tetragonal Cu4KS3 (P4/mmm) / phonons alone in PBEsol, at 300 K / electron MFP at 300 K: 4.7 nm
hexagonal C7Cr9N2 (P-6m2) / phonons alone in PBEsol, at 300 K / electron MFP at 300 K: 24.5 nm
rhombohedral BrCsK8 (R3m) / phonons alone in PBEsol, at 300 K / electron MFP at 300 K: 25.1 nm
tetragonal Ni2P2Sm (I4/mmm) / phonons alone in r2SCAN, at 300 K / electron MFP at 300 K: 9.6 nm
cubic perovskite CaH3Ni / phonons alone in PBEsol, at 300 K / electron MFP at 300 K: 55.5 nm
Rh4Pd6CdSi5 (Pm) / phonons alone in PBEsol, at 300 K / electron MFP at 300 K: 9.6 nm
tetragonal LiN2OZr2 (I4/mmm) / phonons alone in PBEsol, at 300 K / electron MFP at 300 K: 5.8 nm
tetragonal AuBCaPt2 (P4mm) / phonons alone in PBEsol, at 300 K / electron MFP at 300 K: 34.1 nm
Zr4Mo3Re3Tc2 (Amm2) / the Boltzmann equation for a metal (on r2SCAN's electron-phonon coupling, with PBEsol's spin-orbit correction) / electron MFP at 300 K: 1.5 nm / ρph(300 K): 103.86 μΩ cm / ρ(300 K) for 8 nm × 8 nm wire (r2SCAN, SOC-corrected where applicable): 107.9 μΩ cm / r2SCAN Drude scattering time τ of electrons at 300 K, including any SOC correction: 4.3 fs / resistivity anisotropy ρ_max/ρ_min (r2SCAN, with any spin-orbit correction): 1.29 / ρph(300 K) along the best-conducting direction (r2SCAN, SOC-corrected where applicable): 95.20 μΩ cm
orthorhombic CoNi2Si6 (Immm) / phonons alone in PBEsol, at 300 K / electron MFP at 300 K: 28.8 nm
ScHfZrN3 (Imm2) / phonons alone in PBEsol, at 300 K / electron MFP at 300 K: 9.0 nm
orthorhombic GeIn3O6 (Cmc2_1) / phonons alone in PBEsol, at 300 K / electron MFP at 300 K: 14.9 nm
LiPd2Cu2 (Amm2) / phonons alone in r2SCAN, at 300 K / electron MFP at 300 K: 32.2 nm
tetragonal Au4Cu9Sr (I4/mcm) / phonons alone in PBEsol, at 300 K / electron MFP at 300 K: 19.0 nm
hexagonal C3Mo2Ti (P6_3/mmc) / phonons alone in PBEsol, at 300 K / electron MFP at 300 K: 10.9 nm
tetragonal N2ScZr (I4_1/amd) / phonons alone in PBEsol, at 300 K / electron MFP at 300 K: 9.9 nm
hexagonal Dy2NPb (P6_3/mmc) / phonons alone in r2SCAN, at 300 K / electron MFP at 300 K: 9.0 nm
orthorhombic InNi2P (Pmmn) / phonons alone in PBEsol, at 300 K / electron MFP at 300 K: 6.3 nm
orthorhombic AlN2Zr4 (Cmcm) / phonons alone in r2SCAN, at 300 K / electron MFP at 300 K: 5.5 nm / ρph(300 K): 41.13 μΩ cm
orthorhombic AuCa2Cu9 (Pmmm) / phonons alone in PBEsol, at 300 K / electron MFP at 300 K: 17.1 nm
V2CrFe (Fm-3m) / phonons alone in PBEsol, at 300 K / electron MFP at 300 K: 14.1 nm
tetragonal HfN2Sc (P4/mmm) / phonons alone in PBEsol, at 300 K / electron MFP at 300 K: 12.0 nm
rhombohedral BBeNZr2 (R3m) / phonons alone in PBEsol, at 300 K / electron MFP at 300 K: 26.0 nm
trigonal HfOZr (P31m) / phonons alone in PBEsol, at 300 K / electron MFP at 300 K: 6.6 nm